DFT results

crystal  symmetry  system  method  remark  result
Sb2SeTe2  -  sheet, -3% biaxial strain in its plane  HSE06  -  computed minimum vertical band gap 1.181 eV
ordered Mg0.25Hg0.25Zn0.5O  Cm  -  PBEsol  -  mean Hg-site bond distance (CN = 4) 2.229 Å
AgCu2Sn  R-3m  at p = 3 GPa  r2SCAN  -  cell volume per atom 15.4 Å^3/atom
MgHgCd3S5  R3m  -  PBEsol  -  formation energy from the elements -0.69 eV atom⁻¹
Si2GeSn  P3m1  -0.75% uniaxial strain along [1-100]  PBEsol  without LO-TO splitting  maximum zone-center phonon frequency (no LO-TO splitting) 434 1/cm
InGa2P3  P3m1  in the InGa2As3 lattice  PW91  doubtful: the gap is so narrow that the bands may be crossed or inverted  computed minimum vertical band gap 0.039 eV
MnIrGa2  P4/mmm  -  BLYP  doubtful: it includes the strain energy of another functional's geometry  formation energy from the elements -0.04 eV atom⁻¹
Sn3MgO4  Amm2  +1.6% isotropic strain within the (001) plane  PBE+D3(BJ)  without LO-TO splitting  maximum zone-center phonon frequency (no LO-TO splitting) 543 1/cm